{"compound": "α-Al2O3", "system": "Al-site Sb (SbAl), charge -1, spin 1/2, about C3 symmetry, nucleus: Al with 6 O at 1.88 to 2.00 Å, 3.17 Å from the atom with the most spin", "method": "HSE", "remark": "the isotropic part lacks core polarization", "aluminum-27 A-tensor principal value closest to zero [MHz]": -0.58, "²⁷Al principal hyperfine constant A_ii (middle in magnitude) [MHz]": -6.04, "²⁷Al principal hyperfine constant A_ii (largest in magnitude) [MHz]": -6.04}